Computed values

WRu4Al3 in I4/mmm was studied in DFT (PBEsol), where its density of states within about 0.4 eV of the Fermi level equals 0.385 states/eV per atom.
hexagonal Hf3Pt2NiAl3 in P-62m, No. 189 was studied in BLYP, where its density of states within about 0.4 eV of the Fermi level equals 0.418 states/eV per atom.
Within hybrid DFT (HSE06), Mo substituting for Ti in SrTiIr in P4/nmm (1 in 8) is found to have a density of states within about 0.4 eV of the Fermi level of 0.690 states/eV per atom.
Within r2SCAN+D3(BJ), orthorhombic TaPtSe5 in Cmcm, No. 63 is found to have a density of states within about 0.4 eV of the Fermi level of 0.251 states/eV per atom.
Within hybrid DFT (HSE06), Va_Zr^{×} in hexagonal ZrNi2Zn3 in P6/mmm, No. 191 (36-atom cell) is found to have a density of states within about 0.4 eV of the Fermi level of 0.470 states/eV per atom.
A neutral Si vacancy (next to 4 Ir and 5 Ni) in IrNi3Si2 in Pmc21 (24-atom cell) was studied in hybrid DFT (HSE06), where its density of states within about 0.4 eV of the Fermi level equals 0.352 states/eV per atom.
Within DFT (r2SCAN), hexagonal TaRuGe in P-6m2, No. 187 is found to have a density of states within about 0.4 eV of the Fermi level of 0.485 states/eV per atom.
Within HSE12s, Cd_Mg (14-fold site) in tetragonal Mg8YZn4 in I4/mmm, No. 139 (1 in 32) is found to have a density of states within about 0.4 eV of the Fermi level of 0.307 states/eV per atom.
Within DFT (LDA), Va_Au^{×} (site 1 of 3) in tetragonal Sr2Au4AgSn3 in P-4m2, No. 115 (30-atom cell) is found to have a density of states within about 0.4 eV of the Fermi level of 0.421 states/eV per atom.
Within DFT (PBEsol), monoclinic Li11MgNi4Ag2 in Cm, No. 8 is found to have a density of states within about 0.4 eV of the Fermi level of 0.390 states/eV per atom and an energy of mixing from Mg6Ni2Ag and Li6Ni2Ag in the P-3m1 structure of -4.134 meV/atom.
Within hybrid DFT (HSE06), Pb_Sb in A15 V3Sb (1 in 8) is found to have a density of states within about 0.4 eV of the Fermi level of 0.405 states/eV per atom.
Va_Nb^{×} (site 1 of 2) in monoclinic Ta4Nb2TiC7 in Cm, No. 8 (42-atom cell) was studied in DFT (PBEsol), where its density of states within about 0.4 eV of the Fermi level equals 0.292 states/eV per atom.
A neutral Ni vacancy in MnRh4NiGa2 in P4/mmm (32-atom cell) was studied in DFT (r2SCAN), where its density of states within about 0.4 eV of the Fermi level equals 0.604 states/eV per atom, its spin polarisation near the Fermi level equals 21.26 %, its net spin moment of the cell equals 23.74 μB and its largest spin moment on one atom equals 3.888 μB.
A neutral Nb vacancy (site 3 of 6) in Nb14WPt in Cmmm (32-atom cell) was studied in hybrid DFT (HSE06), where its density of states within about 0.4 eV of the Fermi level equals 0.847 states/eV per atom.
Within DFT (PBEsol), monoclinic AgCu8In3 in Cm, No. 8 is found to have a density of states within about 0.4 eV of the Fermi level of 0.370 states/eV per atom.
S_N (site 3 of 6) in triclinic In7N6As in P1, No. 1 (1 in 12) was studied in SG4, where its density of states within about 0.4 eV of the Fermi level equals 0.095 states/eV per atom.
Within hybrid DFT (HSE06), triclinic Ti3Te in P1, No. 1 is found to have a density of states within about 0.4 eV of the Fermi level of 0.540 states/eV per atom.
Within DFT (r2SCAN), a neutral Au-on-Pt antisite in MgPtAu6 in C2/m (32-atom cell) is found to have a density of states within about 0.4 eV of the Fermi level of 0.303 states/eV per atom.
Cu_Au in orthorhombic Ba2AuZn3 in Fmmm, No. 69 (1 in 4) was studied in hybrid DFT (HSE06) (remark: doubtful: it relaxed to a cell whose proportions differ from the given one's by over 8%), where its density of states within about 0.4 eV of the Fermi level equals 0.613 states/eV per atom.
Va_Ag^{×} (next to 5 Ag and 7 Pd) in orthorhombic Pd7Ag5 in Pmm2, No. 25 (36-atom cell) was studied in DFT (PBEsol), where its density of states within about 0.4 eV of the Fermi level equals 0.901 states/eV per atom.
Sc3AgIn2 in P4/mmm was studied in r2SCAN-L, where its density of states within about 0.4 eV of the Fermi level equals 0.834 states/eV per atom.
orthorhombic Ag2GeSbS4 in Pmn2_1, No. 31 was studied in DFT (r2SCAN), where its density of states within about 0.4 eV of the Fermi level equals 0.115 states/eV per atom.
monoclinic LiRuO3 in C2/m, No. 12 was studied in DFT (PBEsol), where its density of states within about 0.4 eV of the Fermi level equals 0.461 states/eV per atom.
tetragonal Ta2MnOs in P4/mmm, No. 123 was studied in WC, where its density of states within about 0.4 eV of the Fermi level equals 0.812 states/eV per atom, its spin polarisation near the Fermi level equals 25.18 % and its largest spin moment on one atom equals 0.355 μB.